rMS-RPBEl run on In7GaSe8 (R3m) finished: hole mass (harmonic mean over directions) = 0.262 m_e
GFN1-xTB (tight binding) run on W3Se2S3Te (Cm) (remark: doubtful: it relaxed to a cell whose proportions differ from the given one's by over 8%) finished: hole mass (harmonic mean over directions) = 0.896 m_e, energy of mixing from W3Se5Te and W3S5Te in the Cm structure = -16.83 meV/atom
r2SCAN+rVV10 run on PbCa2Br6 (P-31m) finished: hole mass (harmonic mean over directions) = 0.701 m_e
PBEsol run on CaSrSb2O2Se3 (Cm) finished: hole mass (harmonic mean over directions) = 0.255 m_e, median energy of the optical transitions = 2.553 eV